First-principles data

Task: estimate the r2SCAN+D3(BJ) result for ordered Zn0.25Hg0.75Se (Amm2, #38) (remark: doubtful: it includes the strain energy of another functional's geometry).
Answer: formation energy per atom -0.34 eV atom⁻¹